Simulation summary

* Sn2PbSi5 (Cm): HISS theoretical smallest direct gap 0.798 eV
* CuCdGaS3 (Cm), +1.5% equibiaxial strain in (001): DFT-HSE06 theoretical smallest direct gap 1.382 eV, energy relative to the unstrained cell 2.756 meV/atom, mean in-plane stress, positive in tension 1.388 GPa
* NiAs-type magnesium selenide, +2% equibiaxial strain in (0001): WC theoretical smallest direct gap 2.075 eV; vs experiment: unstrained MgSe (zinc blende, F-43m): band gap 4.05 eV (300 K)
* KNaZn2As2 (P-3m1), lattice fixed to that of KNaZn2P2: BLYP theoretical smallest direct gap 0.699 eV